Computed values

compound, space group, case, functional, result
cubic TiPdSn, F-43m, cell parameters taken from HfPdSn, PBEsol, calculated minimum direct band gap 1.104 eV
orthorhombic NaLaHf2Te6, Amm2, -, LAK, calculated electronic band gap 0.00 eV
orthorhombic PdCo11, Pmm2, 10 GPa, LDA, net magnetization 1.42 μB/atom
orthorhombic Sc2Ta2GaAs, F222, under biaxial strain of +1.6% in the (010) plane, PBE, first-shell As bond distance (max.) 2.826 Å; strain component in the direction normal to (010) -1.103 %